Computed values

formula & space group & case & theory & remark & result & observed \\
\hline
Ni5GaP & P4/mmm, no. 123 & - & SevenNet-l3i5 (machine-learned potential) & - & bulk modulus B 189 GPa & - \\
Y3Co7Pt2 & R-3m & - & PBEsol+DMFT & - & largest paramagnetic-state d-shell local moment at long times 0.539 μB; maximum short-time (τ = 0) d-shell moment 1.544 μB; quasiparticle mass enhancement factor m*/m_b 1.849 & - \\
AuSn4InSb4 & P2, no. 3 & -1.5% uniaxial strain along [001], other dimensions held & PBEsol & doubtful & DOS within ~0.2 eV of E_F 0.486 states/eV per atom & - \\
AgIn & P4mm & started as P4mm & PBEsol & - & calculated band gap E_g 0.00 eV & - \\
C15 HfCo2 & Fd-3m, no. 227 & - & r²SCAN & - & total magnetic moment per atom 0.68 μB per atom & - \\
V2CoNiSi2 & P-4m2, no. 115 & +1% biaxial strain in the (001) plane & MACE-MPA-0 (machine-learned potential) & - & elastic strain energy 2.115 meV per atom; mean in-plane normal stress in the tension-positive convention 2.484 GPa & - \\
L12 CoPt3 & - & - & r²SCAN & - & a 3.870 Å; density ρ 18.45 g/cc; average nearest-neighbor distance 2.737 Å & a = 3.831 Å (ordered Cu3Au type) \\
Cs2TaCl4I2 & I4/mmm & - & LDA & - & E_f -1.69 eV/atom & - \\
Ag8InSn2 & C2/m, no. 12 & - & PBEsol & - & E_f -0.03 eV/atom & - \\
Ba2MnZn2As2O2 & I4/mmm & spins ferromagnetic & HSE06 & - & calculated band gap E_g 0.00 eV & - \\
Au2InGaS4 & I-42m & - & SCAN & doubtful: it includes the strain energy of another functional's geometry & E_f -0.40 eV/atom & - \\
Sc2Ni2Zn & Immm & - & r²SCAN & - & longest center-to-vertex distance in the Zn coordination polyhedron 2.475 Å & - \\